{"formula": "hexagonal HfB2", "sg": "P6/mmm", "case": "Be in solid solution, rich limits from the elemental reference phases or the onset of spontaneous vacancy formation, neglecting secondary compound phases", "xc": "RPBE on r²SCAN geometries", "remark": "the same calculation in r2SCAN missed its lab check; may not be converged with the cell's size; this route is in doubt", "Q (V_Hf mechanism, equilibrium, Hf-rich, from the most stable site) [eV]": 13.61, "B-rich equilibrium activation enthalpy of diffusion via V_Hf, with its most stable site as the zero of energy [eV]": 6.28}